With TASK, we obtain for an O vacancy near the nitrided SiO2/4H-SiC interface (polar faces) (Si-face 4H-SiC(0001) with nitrided SiO2, site bonded to 2 Si in the amorphous SiO2, 4.6 Å from interface 1) (remark: one site in one model; shallow levels aren't counted) a stable charge across the gap of 4H-SiC of 0.00 e.